Computed values

We ran TASK on PbSbSe₂I (C2/m) (at 1.5 GPa) and found that its calculated energy band gap is 1.51 eV. We ran DFT-HSE06 on ZrSnPtTe6 (Cm) (on the lattice of TiSnPtTe6) and found that its calculated energy band gap is 0.53 eV. We ran DFT-PBEsol on PbSnTe₂ (P2/m) and found that its calculated energy band gap is 0.00 eV. We ran HSE12s on Sc2CoRh3Sn2 (Fmmm) and found that its calculated energy band gap is 0.00 eV. When TaNbN2 (Cm) (at 12 GPa) is calculated with DFT-r2SCAN, the calculated energy band gap is 0.00 eV. When BN (F4̄3m) (+1.2% shear strain between [110] and [001]) is calculated with DFT (LDA), the calculated energy band gap is 4.32 eV. As measured, unstrained BN (zincblende, F-43m) has a band gap of 6.4 eV (300 K). We ran DFT-HSE06 on GeH4 (C2/c) and found that its calculated energy band gap is 2.21 eV. We ran DFT (LDA) on Sr₃Nb₂O₈ (R3̄m) and found that its calculated energy band gap is 4.11 eV. When Sn₂SiSSe₅ (P3m1) (on the lattice of Sn2GeSSe5) is calculated with revTPSS, the calculated energy band gap is 0.41 eV. We ran DFT-HSE06 on RuRhNiAg (Cmm2) (on the lattice of RuRhNiCu) and found that its calculated energy band gap is 0.00 eV. When Li₂PbMnCl₆ (P1̄) (spins 120° spiral) is calculated with DFT-HSE06, the calculated energy band gap is 4.57 eV. When Ta₂Pt (I4/mcm) is calculated with rSCAN, the calculated energy band gap is 0.00 eV.